Simulation summary

[Ru(NH$_{3}$)$_{6}$]³⁺(aq), oct., spin mult. 2
functional: B3LYP-D4/C-PCM with no outer waters
Ru-NH3 coordination bond length: 2.118 Å